First-principles data

tetragonal Sc5In2Al (space group I4/mmm), V_Sc^{0} defect (next to 2 Al, 4 In and 6 Sc), 32-atom cell, μi = μi(pure element) by LDA (remark: doubtful: it includes the strain energy of another functional's geometry) -> defect formation energy 1.8 eV
CuTl2PbN6O12 (space group Fmmm), neutral Cu-on-Tl antisite, 44-atom cell, from the pure elements by r²SCAN -> defect formation energy 2.2 eV
monoclinic Pt2Cu3 (space group Pm), Cu_Pt^{0} defect (site 1 of 4), Cu-rich case, periodic cell with 30 atoms by GGA-PBEsol -> defect formation energy -0.1 eV
cubic CaCu6O8 (space group Fm-3m), H_i^{0} defect, 30-atom cell, μi = μi(pure element) by LDA (remark: doubtful: it includes the strain energy of another functional's geometry) -> defect formation energy -1.3 eV
cubic MoCu3Te4 (space group P-43m), Cu_i^{0} defect, 32-atom cell, μi = μi(pure element) by mBEEF (remark: doubtful: it includes the strain energy of another functional's geometry) -> defect formation energy 0.7 eV
tetragonal YRuZn2 (space group I4/mmm), V_Zn^{0} defect, 32-atom cell, μi = μi(pure element) by MACE-MPA-0 (machine-learned potential) -> defect formation energy 0.9 eV
monoclinic disodium hexatitanate (space group C2/m), V_O^{0} defect (site 1 of 7), 42-atom cell, μi = μi(pure element) by SevenNet-0 (machine-learned potential) -> defect formation energy 4.8 eV
trigonal Zr3Ti3CoSe2 (space group P31m), V_Se^{0} defect, 27-atom cell, μi = μi(pure element) by GGA-PBEsol -> defect formation energy 4.7 eV
triclinic HfZr2Pd4As4 (space group P1), V_Pd^{0} defect (site 1 of 4), 33-atom cell, μi = μi(pure element) by r²SCAN -> defect formation energy 1.2 eV
hexagonal MgCu5 (space group P6/mmm), V_Cu^{0} defect (12-fold site), Cu-rich case, periodic cell with 36 atoms by PET-OMAD-S (machine-learned potential) -> defect formation energy 1.0 eV
hexagonal Ti4AuC2As (space group P-6m2), V_C^{0} defect, 32-atom cell, μi = μi(pure element) by GGA-PBEsol -> defect formation energy 2.7 eV
rhombohedral ordered LaTe0.75S0.25 (space group R-3m), V_Te^{0} defect (site 2 of 2), 32-atom cell, μi = μi(pure element) by PET-MAD-S 1.6 (machine-learned potential) -> defect formation energy 4.3 eV
orthorhombic ordered ZnS0.625Se0.375 (space group Pmm2), V_Se^{0} defect (site 2 of 2), 32-atom cell, μi = μi(pure element) by PBEsol+D3(BJ) -> defect formation energy 3.4 eV
trigonal ordered Ba0.5Sr0.5Ga2O4 (space group P-31m), Cu_i^{0} defect, 42-atom cell, μi = μi(pure element) by vdW-DF3-opt2 (remark: doubtful: it includes the strain energy of another functional's geometry) -> defect formation energy 3.3 eV
VW5Mo6 (space group Immm), neutral Mo vacancy (next to 1 V and 7 W), 24-atom cell, from the pure elements by GGA-PBEsol -> defect formation energy 3.7 eV
Ni3AuSb8 (space group R-3), neutral Sb-on-Ni antisite, 48-atom cell, from the pure elements by GGA-PBEsol -> defect formation energy 1.7 eV
ScMo5 (space group Cmmm), neutral Sc-on-Mo antisite (next to 6 Mo and 2 Sc), 36-atom cell, Sc-rich by mBEEF (remark: doubtful: it includes the strain energy of another functional's geometry) -> defect formation energy 0.8 eV
TiMo2Se2Te4 (space group P3m1), neutral Te vacancy (site 1 of 4), 36-atom cell, from the pure elements by r²SCAN (remark: doubtful: it includes the strain energy of another functional's geometry) -> defect formation energy 2.6 eV
YCu11Zn (space group P-1), neutral Cu vacancy (next to 10 Cu), 26-atom cell, from the pure elements by GGA-PBEsol -> defect formation energy 1.2 eV
monoclinic Ti3SiO8 (space group Pm), V_O^{0} defect (site 4 of 8), 24-atom cell, μi = μi(pure element) by GGA-PBEsol -> defect formation energy 4.9 eV
monoclinic In5N2P3 (space group Cm), V_In^{0} defect (site 2 of 5), 30-atom cell, μi = μi(pure element) by HSE (remark: doubtful: it includes the strain energy of another functional's geometry) -> defect formation energy 3.0 eV
tetragonal TiCoAl (space group I4mm), V_Co^{0} defect, 27-atom cell, μi = μi(pure element) by PET-OMat-S (machine-learned potential) -> defect formation energy 1.3 eV
tetragonal IrRh5S8 (space group I-4m2), C_i^{0} defect, 28-atom cell, μi = μi(pure element) by optB88-vdW (remark: doubtful: it includes the strain energy of another functional's geometry) -> defect formation energy 3.0 eV
monoclinic ordered PbS0.625Se0.125Te0.25 (space group P2/m), Pb_S^{0} defect (site 3 of 3), 32-atom cell, μi = μi(pure element) by LDA (remark: doubtful: it includes the strain energy of another functional's geometry) -> defect formation energy 2.9 eV
FePd7 (space group I4/mmm), neutral Pd vacancy (next to 2 Fe and 10 Pd), 32-atom cell, Fe-rich by PET-OMat-S (machine-learned potential) -> defect formation energy 1.3 eV
rhombohedral Zr4NbCN4 (space group R-3m), Nb_Zr^{0} defect (next to 6 N), 30-atom cell, μi = μi(pure element) by GGA-PBEsol (remark: doubtful: it relaxed to a cell whose proportions differ from the given one's by over 8%) -> defect formation energy 1.4 eV
hexagonal YVN2 (space group P6_3/mmc), Y_V^{0} defect, 32-atom cell, μi = μi(pure element) by r²SCAN -> defect formation energy 0.4 eV
hexagonal Pd5Zn (space group P-62m), V_Pd^{0} defect (next to 10 Pd and 2 Zn), Pd-rich case, periodic cell with 36 atoms by HSE (remark: doubtful: it includes the strain energy of another functional's geometry) -> defect formation energy 1.3 eV
tetragonal LaPdMnGe2 (space group I-4m2), Pd_i^{0} defect, 25-atom cell, μi = μi(pure element) by r²SCAN -> defect formation energy 1.7 eV
ScRh2Si (space group I4/mmm), neutral Sc vacancy, 32-atom cell, from the pure elements by r²SCAN -> defect formation energy 2.8 eV
FeNi9Zn2 (space group P4/mmm), neutral Ni vacancy (site 1 of 4), 48-atom cell, from the pure elements by r²SCAN -> defect formation energy 1.8 eV
Nb3Mn8Si (space group P3m1), neutral Nb vacancy (next to 12 Mn, 3 Nb and 1 Si), 36-atom cell, from the pure elements by MACE-MPA-0 (machine-learned potential) -> defect formation energy 3.7 eV